Task: estimate the r2SCAN meta-GGA result for Ga$_{2}$NY$_{6}$ (Fm$\bar{3}$m, cubic).
Answer: bulk elastic modulus 65 GPa

Task: estimate the HSE06 hybrid DFT result for Mg2OS (Pmmn).
Answer: lattice thermal conductivity along the most conductive direction at room temperature from the Boltzmann transport equation with HSE06 11.13 W/(m K)

Task: estimate the r²SCAN0 result for thallous borohydride (TlBH$_{4}$) (P4$_{2}$/nmc, tetragonal).
Answer: electronic part of the relative permittivity (ε$_{el}$) 3.28, minimum optical phonon frequency at q = 0 26 1/cm and maximum phonon frequency ω$_{max}$ at Γ (with NAC) 2381 1/cm

Task: estimate the r²SCAN+D4, with independent particles result for 1T-hafnium(IV) telluride (P$\bar{3}$m1, trigonal).
Answer: k$_{film}$(193 nm) 1.93 and 193 nm refractive index (RI) of the film 1.86

Q: What does r2SCAN meta-GGA give for type-I clathrate Ba$_{4}$Si$_{23}$?
A: The elastic shear modulus is 44 GPa and the E is 111 GPa.

Q: What does r2SCAN meta-GGA give for the (411) surface plane of Au$_{5}$Pt$_{4}$ (I4/mmm, tetragonal)?
A: The surface energy per unit area is 1.3 J/m².

Task: estimate the r2SCAN meta-GGA result for KLiO$_{4}$Zn$_{3}$ (Cm, monoclinic).
Answer: phonon thermal conductivity κ$_{ph}$ in the direction where it is highest, from the Boltzmann equation with r2SCAN at room temperature 4.96 W/(m K)

Q: What does r2SCAN meta-GGA give for the (102) surface plane of MnZn$_{5}$Zr$_{6}$ (P4/mmm, tetragonal)?
A: The work function φ is 3.9 eV.

Task: estimate the r²SCAN+U+rVV10 result for CrNbO5 (P4/n).
Answer: elastic shear modulus 49 GPa and E 110 GPa

Task: estimate the r²SCAN, harmonic result for B2 RuGa (Pm-3m) (element: Ru).
Answer: lowest zone-centre optical mode frequency calculated with r2SCAN (negative if imaginary) 220 1/cm, r2SCAN wavenumber of the highest optical mode at Γ excluding the non-analytical term 220 1/cm, lowest phonon frequency at cell-doubling wave vectors from r2SCAN (negative values denote imaginary modes) 83 1/cm, softest unstable phonon frequency calculated with the r2SCAN functional (negative, or 0 if there is none) 0 1/cm, maximum phonon frequency (r2SCAN) 260 1/cm and average phonon frequency (r2SCAN) 167 1/cm

Q: What does r²SCAN+U+rVV10 give for O1-cobalt(IV) oxide (P$\bar{3}$m1, trigonal)?
A: The Γ$_{4ph}$/Γ$_{total}$ of heat-carrying phonons at room temperature (r2SCAN+U, BTE) is 5.1 %, the MFP above which phonons contribute half of κ$_{L}$ at room temperature from the Boltzmann transport equation with r²SCAN+U is 106.5 nm and the isotope effect (κ$_{pure}$ − κ$_{nat}$)/κ$_{nat}$ on the lattice thermal conductivity at room temperature (r2SCAN+U with dispersion) is 0.24 %.

Task: estimate the fully quasi-harmonic phonons in HSE06 (with r²SCAN's k-mesh correction) result for La$_{2}$NaO$_{6}$Ta (P2$_{1}$/c, monoclinic).
Answer: average linear thermal expansion coefficient at room temperature (HSE06, full QHA) 12.5 ppm/K

Task: estimate the r²SCAN+rVV10 result for the (100) surface plane of Al$_{2}$Ge$_{3}$La$_{2}$ (C2/m, monoclinic).
Answer: surface energy per unit area 1.1 J/m²

Task: estimate the r2SCAN meta-GGA result for the (001) surface plane of Hf$_{2}$NSnZr (Cmcm, orthorhombic).
Answer: surface energy per unit area 1.8 J/m²

Task: estimate the HSE06 hybrid DFT result for Ca2Zn3TeS4 (I-4m2).
Answer: formation energy from the elements -1.2 eV atom⁻¹

Q: What does r2SCAN meta-GGA give for Dy3SnC (dysprosium tin carbide) (Pm-3m)?
A: The theoretical density is 8.88 g cm⁻³, the E$_{hull}$ (compound itself excluded from the hull) is -113 meV/atom and the Fermi-level density of states is 0.40 per eV per atom.

Task: estimate the r2SCAN meta-GGA result for Nb5B6 (Cmmm).
Answer: theoretical density 7.39 g cm⁻³, E$_{hull}$ (compound itself excluded from the hull) -1 meV/atom, cohesive energy 7.12 eV atom⁻¹ and Fermi-level density of states 0.27 per eV per atom

Q: What does r2SCAN meta-GGA give for diamond (carbon)?
A: The phonon thermal conductivity κ$_{ph}$ in the direction where it is highest, from the Boltzmann equation with r2SCAN at room temperature is 2320.69 W/(m K).

Task: estimate the r2SCAN meta-GGA result for NbSi$_{3}$Th (P6$_{3}$/mmc, hexagonal).
Answer: intraband plasma energy at the r2SCAN level 3.21 eV, r2SCAN resistivity of a square wire of width 8 nm at room temperature 29.4 μΩ-cm, Ziman resistivity ρ$_{e}$-ph at T = 77 K (r²SCAN) 3.28 μΩ-cm, electron transport lifetime τ$_{tr}$ at room temperature (Drude model, r2SCAN) 17.1 fs, phonon-limited temperature coefficient of resistivity α (r2SCAN, 300 K) 0.397 % per K and ρ$_{max}$/ρ$_{min}$ over crystal directions in r2SCAN 2.05

Task: estimate the r²SCAN+DMFT at 600 K with no U on the anions and a fixed double counting result for As$_{12}$Fe$_{4}$Na (Im$\bar{3}$, cubic).
Answer: DMFT-calculated visible light transmission (VLT) through a 10 nm metal layer 17 %, paramagnetic gap from the DMFT optics calculation 0.0 eV, DMFT optical spectral weight below 0.5 eV relative to band theory 77 %, absorption coefficient at a wavelength of 5000 nm from dynamical mean-field theory 21.1 per μm, DMFT reflectance at 5000 nm 81 % and α$_{sol}$ (flat surface, DMFT) 51.3 %

Task: estimate the r2SCAN meta-GGA result for AgOs$_{2}$Pr$_{5}$ (I4/mcm, tetragonal) (remark: 4f moments left out).
Answer: magnetization M 0.0 μB/atom

Q: What does r²SCAN+rVV10 give for the (100) surface plane of chalcopyrite As$_{2}$BeGe?
A: The surface energy per unit area is 1.1 J/m².

Q: What does r²SCAN+rVV10 give for plumbic oxide (PbO$_{2}$) (Pnma, orthorhombic)?
A: The magnetization M is 0.0 μB/atom.

Task: estimate the r2SCAN meta-GGA result for Li3AuTl2 (P4/mmm).
Answer: computed VBM–CBM gap 0.0 eV